Task: estimate the r2SCAN meta-GGA result for Mg3Ba2Si4 (C2/m).
Answer: volume per atom 24.3 Å^3/atom

Q: What does r2SCAN meta-GGA give for MoWO4 (P-1)?
A: The volume per atom is 11.1 Å^3/atom.

Task: estimate the r2SCAN meta-GGA result for a disordered solid solution of Ti3Al0.5In0.5C (Pm-3m).
Answer: volume per atom 14.8 Å^3/atom

Q: What does r2SCAN meta-GGA give for Zn2SnGeAs4 (I-4)?
A: The volume per atom is 23.9 Å^3/atom.